Computed values

According to HISS, a Mn(Mg) center in wolframite-type WMgO4 (1 in 4) (remark: doubtful: differences from other cells or methods may come from unequal k-meshes, smearings or other settings) has a largest atomic spin magnetic moment of 4.391 Bohr magnetons.
At the GGA-PBEsol level, a Li(Mg) center in alpha-Mg2C3 (1 in 16) (remark: doubtful: the moment doesn't fit the electron count, so bands are partly filled on this k-mesh) shows a total spin magnetic moment of the cell of 0.632 Bohr magnetons and a largest atomic spin magnetic moment of 0.031 Bohr magnetons.
At the HSE level, CdCu2GeSSe3(0 1 0) (space group #8) (12.0 Å film) shows a VBM depth below vacuum of 6.01 eV.
According to GGA-PBEsol, Mn8N(1 1 1) (space group #225) (12.4 Å film) (remark: doubtful) has a magnetic moment per atom of 0.27 μB/atom.
At the GAM level, a V(Pt)^{0} center in PtY2Si (space group #38) (24-atom cell) shows a mean density of states in a window of roughly ±0.4 eV centred on EF of 0.770 states/eV per atom.
According to HSE, In5Pd11 (space group #10) has a mean density of states in a window of roughly ±0.4 eV centred on EF of 0.224 states/eV per atom.
According to HSE12s, SnIrU (space group #189) has a magnetic moment per atom of 0.71 μB/atom.
According to GGA-PBEsol, the (10-10) surface of wurtzite CdO (space group P63mc) (12.6 Å film) has an E_vac − E_CBM of 5.43 eV.
According to PBEsol+SOC, a V(Si)^{0} center (site 1 of 4) in H-type La2Si2O7 (44-atom cell) has a total spin magnetic moment of the cell of 1.985 Bohr magnetons, a largest atomic spin magnetic moment of 0.773 Bohr magnetons and a highest atom-resolved orbital moment mL in absolute value of 0.001 Bohr magnetons.
At the HSE level, VTi2O6(0 1 0) (space group #58) (9.9 Å film) shows a ⟨dNN⟩ of 1.790 Å, a film thickness measured between the outermost atomic centers of 9.163 Å and a min. internuclear distance of 1.642 Å.
At the GGA-PBEsol level, Cr3V4(0 1 0) (space group #8) (4.3 Å film) shows a WF of 3.93 eV.
According to SCAN+rVV10, a V(Se)^{0} center in Cr2S3Se (space group #156) (24-atom cell) (remark: doubtful: the cells may be in different spin or electronic states, so their differences needn't come from the stated change) has a computed energy separation between the highest filled and lowest empty states of 0.000 eV.
According to r²SCAN, a sheet of Sn3Se2S4 has a unit cell dimension a of 6.451 Å, a b-axis length of 11.17 Å, a ⟨dNN⟩ of 2.600 Å, a vertical height h between the lowest and highest atoms of 3.214 Å and an average nearest-neighbor distance around Se (CN = 3) of 2.701 Å.
At the HSE06+D3(BJ) level, Pt5Se6Te4 (space group #164) shows a mean density of states in a window of roughly ±0.4 eV centred on EF of 0.255 states/eV per atom.
According to OFR2, Ag5SF4(1 0 0) (space group #87) (7.8 Å film) (remark: doubtful: it includes the strain energy of another functional's geometry) has a γ_surf of 0.47 J/m^2.
According to HSE, Rh4Ir5(0 0 1) (space group #71) (11.4 Å film) has a mean density of states in a window of roughly ±0.2 eV centred on EF of 0.891 states/eV per atom.